M'-yttrium orthotantalate in P2/c, monoclinic, Cl substituting for O, Wyckoff position 4g (0.25, 0.08, 0.6) | HSE06 | (+1/0) CTL above the VBM: 4.72 eV | (+1/0) CTL below the CBM: 0.96 eV | (0/-1) CTL above the VBM: 5.00 eV | (0/-1) CTL below the CBM: 0.67 eV
triclinic Hf₇TiO₁₆ in P1, triclinic, Ti vacancy | r²SCAN with HSE06 band edges | (+1/0) CTL above the VBM: 1.09 eV | (+1/0) CTL below the CBM: 3.66 eV | (0/-1) CTL above the VBM: 1.58 eV | (0/-1) CTL below the CBM: 3.17 eV | (-3/-4) CTL above the VBM: 1.90 eV | (-3/-4) CTL below the CBM: 2.84 eV
LiZnPO4 in Pna21, (100) surface, ending in LiZnO2 over O | r²SCAN | Zn surface-atom displacement along the outward normal, referenced to the slab center: -0.46 Å | Li surface-atom displacement along the outward normal, referenced to the slab center: -0.10 Å
rhombohedral Sr₆ScGa(BO₃)₆(314̄2) in R3̄, rhombohedral, terminated by SrO (out of Sr₂B₃O₄) over half a layer of O, half a layer of O, SrB₃O₃ (out of Sr₂B₃O₄) and SrO | r²SCAN | calculated band gap energy at the crystal face: 3.53 eV
cadmium tin diphosphide chalcopyrite, Sn vacancy | r²SCAN+rVV10 with HSE06 band edges | zero-phonon line for electron capture in charge state +1: 0.90 eV | lattice reorganization energy λ (e⁻ capture, initial q = +1): 0.15 eV | peak emission energy Eem for electron capture at charge +1 (if radiative): 0.75 eV | PL FWHM (300 K, electron capture, initial charge +1): 0.22 eV
4H-carborundum in P6₃mc, hexagonal, Ti substituting for Si | HSE06 (remark: shallow levels aren't counted) | most positive stable charge state: 0 e | minimum stable defect charge q: -1 e
orthorhombic SrVO₂(SeO₃)F in Pbca, orthorhombic, Sr vacancy, optimal growth conditions for forming the defect | r²SCAN with HSE06 band edges | energy of formation for net charge +1 with the electron chemical potential at the VBM: 2.56 eV | energy of formation for net charge 0 with the electron chemical potential at the VBM: 3.53 eV | energy of formation for net charge -1 with the electron chemical potential at the VBM: 5.15 eV | energy of formation for net charge -2 with the electron chemical potential at the VBM: 6.93 eV
monoclinic digallium pentatelluride (Ga₂Te₅) in Cc, monoclinic | r²SCAN+rVV10 | first-neighbor distance r(Ga–Te): 2.57 Å | shortest Te–Te bond length: 3.00 Å
Co2FeO4 in Imma, (110) surface, ending in half a plane of Co over CoFeO4, from the bulk band edges | r²SCAN+U | E_vac − E_CBM: 3.71 eV
Cu₀.₉Ag₀.₁InTe₂ in I4̄2d, tetragonal, random solid solution | r²SCAN+rVV10 | atomic volume: 30.2 Å^3/atom
cubic HgCd₃Te₄ in P4̄3m, cubic, Cd antisite on the Hg site, optimal growth conditions for forming the defect | r²SCAN+rVV10 with HSE06 band edges | energy of formation for net charge 0 with the electron chemical potential at the VBM: -0.01 eV
ScVTe2O8 in P21/c, O vacancy, site 4e at 0.24 0.57 0.86 | r²SCAN+rVV10 with HSE06 band edges | zero-phonon line for hole capture in charge state +1: 2.55 eV | dFC (hole capture, initial charge state +1): 1.32 eV | avg. phonon energy (h⁺ capture at q = +1): 67 meV | classical hole capture barrier (q = +1): 0.29 eV | emission maximum assuming radiative hole capture by a center of charge +1: 1.23 eV | full width at half maximum of the emission band at 300 K for hole capture at charge +1: 0.76 eV